Compound  Space group  System  measured  Theory  Remark  Result
hexagonal Zn4AuZr  P6/mmm  V_Zn^× center, periodic cell with 36 atoms  -  GGA-PBEsol  -  density of states within about 0.4 eV of the Fermi level 0.408 states/eV per atom
AlB2-type vanadium diboride  P6/mmm  Al_B center, 1-in-16 replacement  -  GGA-PBEsol  -  density of states within about 0.4 eV of the Fermi level 0.402 states/eV per atom
tetragonal SnCd2GeAs4  I-42m  Cd_Sn^× center, periodic cell with 32 atoms  -  GGA-PBEsol  -  density of states within about 0.4 eV of the Fermi level 0.298 states/eV per atom
hexagonal TiPo  P63/mmc  Sn_Po center, 1-in-18 replacement  -  GGA-PBEsol  doubtful: it relaxed to a cell whose proportions differ from the given one's by over 8%  density of states within about 0.4 eV of the Fermi level 0.855 states/eV per atom
rhombohedral Sc2Ge2Te5  R3m  Ge_i^× center, periodic cell with 36 atoms  -  OFR2  -  density of states within about 0.4 eV of the Fermi level 0.240 states/eV per atom
triclinic Au2Ca5  P-1  -  -  WC  -  density of states within about 0.4 eV of the Fermi level 0.810 states/eV per atom
tetragonal InMg2SrGe  I4mm  -  -  optB88-vdW  -  density of states within about 0.4 eV of the Fermi level 0.294 states/eV per atom
hexagonal AlCoCe3S7  P63  F_i^× center, periodic cell with 24 atoms  -  GGA-PBEsol  -  density of states within about 0.4 eV of the Fermi level 1.962 states/eV per atom; spin polarisation near the Fermi level 64.40 %; net spin moment of the cell 7 μB; largest spin moment on one atom 1.318 μB
Sc5Ge3  P63/mcm  Hf substituting for Sc (8-fold site), 1 in 20  -  GGA-PBEsol  -  density of states within about 0.4 eV of the Fermi level 0.692 states/eV per atom
tetragonal PdCuLaSb2  P4/nmm  V_Sb^× center (4-fold site), periodic cell with 40 atoms  -  HSE  -  density of states within about 0.4 eV of the Fermi level 0.323 states/eV per atom
Pt2InS3  P-3m1  Cd substituting for In, 16.7% Cd  -  GGA-PBEsol  -  density of states within about 0.4 eV of the Fermi level 0.283 states/eV per atom
orthorhombic Nb5SeO  Cmmm  -  -  HSE06+D3(BJ)  doubtful: it relaxed to a cell whose proportions differ from the given one's by over 8%  density of states within about 0.4 eV of the Fermi level 0.510 states/eV per atom; energy of mixing from Nb5O2 and Nb5Se2 in the I4/mmm structure 114.3 meV/atom
hexagonal Ni6MgGe6  P6/mmm  -  -  vdW-DF3-opt1  -  density of states within about 0.4 eV of the Fermi level 0.473 states/eV per atom
trigonal Au2PdLa3Mg3  P31m  V_Au^× center, periodic cell with 54 atoms  -  HSE  -  density of states within about 0.4 eV of the Fermi level 0.720 states/eV per atom
LaPt4Ni  P-31m  Ga substituting for Pt (6-fold site), 1 in 24  -  r²SCAN+SOC  -  density of states within about 0.4 eV of the Fermi level 0.715 states/eV per atom
tetragonal CaSr11  P4/mmm  -  -  DFT-LDA  -  density of states within about 0.4 eV of the Fermi level 1.556 states/eV per atom
orthorhombic Ru2ScKO6  Imm2  -  -  HSE  doubtful: the run may have ended in a false, metastable or unconverged electronic or spin state  density of states within about 0.4 eV of the Fermi level 0.179 states/eV per atom; spin polarisation near the Fermi level -100 %
cubic Ga6IrRuBa2  Fm-3m  -  -  r²SCAN  -  density of states within about 0.4 eV of the Fermi level 0.359 states/eV per atom
monoclinic PtMg11Sr  C2/m  Ba_Sr center, 1-in-4 replacement  -  HSE  -  density of states within about 0.4 eV of the Fermi level 0.432 states/eV per atom
rhombohedral MnTiZr2S6  R3  Cd_Mn center, 1-in-4 replacement  -  r²SCAN  doubtful  density of states within about 0.4 eV of the Fermi level 0.370 states/eV per atom; spin polarisation near the Fermi level -41.40 %; net spin moment of the cell 7.238 μB; largest spin moment on one atom 4.094 μB
tetragonal Cr2CuTe4  I41/amd  -  Cr2CuTe4 (spinel, Fd-3m): ordered moment = 1.982 μB (for Cr, 298 K, B site)  DFT-LDA  -  density of states within about 0.4 eV of the Fermi level 0.321 states/eV per atom; spin polarisation near the Fermi level 43.40 %; largest spin moment on one atom 3.140 μB
trigonal Sn2FeSrBa2O9  P3m1  -  -  r²SCAN  -  density of states within about 0.4 eV of the Fermi level 0.096 states/eV per atom; spin polarisation near the Fermi level 96.07 %; largest spin moment on one atom 3.444 μB
hexagonal Pt2B  P63/mmc  Hf_Pt center, 6.25% Hf substitution  -  GGA-PBEsol  -  density of states within about 0.4 eV of the Fermi level 0.410 states/eV per atom
tetragonal Sn3Mg4Ba2Sb  P-4m2  Si_Sb center, 1-in-4 replacement  -  HSE12  doubtful  density of states within about 0.4 eV of the Fermi level 0.199 states/eV per atom